DFT results

r2SCAN gives trigonal Cu4NaS4 (space group No. 164) a modulus of rigidity (G) of 24 GPa and a modulus of elasticity in tension of 63 GPa.